Crystal & Symmetry & System & Functional & Remark & Highest optical phonon frequency at Γ [cm⁻¹] \\
\hline
HfNiGa2 & Cmcm, orthorhombic & - & GGA-PBEsol & without LO-TO splitting & 268 \\
AlSn2TaO6 & Fm-3m, cubic & - & GGA-PBEsol & without LO-TO splitting & 844 \\
Ni5Cu3 & R-3m, rhombohedral & - & SevenNet-0 (machine-learned potential) & without LO-TO splitting & 293 \\
CsTaI6 & C2/m, monoclinic & - & GGA-PBEsol & without LO-TO splitting & 163 \\
LuPo & P6_3/mmc, hexagonal & - & GGA-PBEsol & without LO-TO splitting & 129 \\
MnRu2Zn & Fm-3m, cubic & - & GGA-PBEsol & not the ground state; without LO-TO splitting & 243 \\
BaCu2O4 & I4_1/a, tetragonal & - & MACE-MPA-0 (machine-learned potential) & without LO-TO splitting & 550 \\
Al3In3Sb4As2 & P3m1, trigonal & - & PET-OMat-S (machine-learned potential) & without LO-TO splitting & 332 \\
Ti4Si3O & Cmmm, orthorhombic & - & MACE-MPA-0 (machine-learned potential) & without LO-TO splitting & 399 \\
CuMn2Al3 & P4/mmm, tetragonal & - & SevenNet-0 (machine-learned potential) & without LO-TO splitting & 342 \\
Sc5Bi & Cmmm, orthorhombic & - & PET-MAD-S 1.6 (machine-learned potential) & without LO-TO splitting & 225 \\
SrMgCu4Sn2 & R-3m & - & SevenNet-l3i5 (machine-learned potential) & without LO-TO splitting & 300 \\
ZrNi2In5 & I4/mmm, tetragonal & - & MACE-MPA-0 (machine-learned potential) & without LO-TO splitting & 179 \\
MoCu2Al & P4/mmm, tetragonal & - & PET-OMat-S (machine-learned potential) & without LO-TO splitting & 297 \\
ordered In0.5Al0.5P & P-4m2, tetragonal & uniaxial ε_[001] = +3%, ε_⊥ = 0 & GGA-PBEsol & without LO-TO splitting & 393 \\
Fe7Ni & Pmmm, orthorhombic & - & EAM (force field) & without LO-TO splitting & 373 \\
POBr3 & Pmn2_1, orthorhombic & - & MACE-MPA-0+D3(BJ) (machine-learned potential) & without LO-TO splitting & 1167 \\
IrHgO4 & P2/m & - & GGA-PBEsol & without LO-TO splitting & 609 \\
CdBr2 & - & freestanding sheet, uniaxially strained in-plane by +2%, normal to a shortest lattice vector & MACE-MPA-0+D3(BJ) (machine-learned potential) & without LO-TO splitting & 173 \\
CuInGa4Se8 & P-42m, tetragonal & - & GGA-PBEsol & without LO-TO splitting & 285 \\
Mg3Sn2Se2Te3 & C2/m, monoclinic & - & GGA-PBEsol & without LO-TO splitting & 255 \\
MoZrTi2O8 & P422, tetragonal & - & CHGNet 0.3.0 (machine-learned potential) & without LO-TO splitting & 733 \\
ordered Mg0.75Hg0.25S0.75Se0.25 & Amm2, orthorhombic & - & GGA-PBEsol & without LO-TO splitting & 338 \\
Ca3FeNb2O9 & P-3m1, trigonal & - & GGA-PBEsol & without LO-TO splitting & 832 \\